Computed values

Within DFT-r2SCAN, monoclinic Cu3PdSr4 (Pm, #6) (remark: doubtful: it includes the strain energy of another functional's geometry) is found to have a mixing enthalpy with respect to R-3m SrCu and R-3m SrPd of -37.32 meV/atom.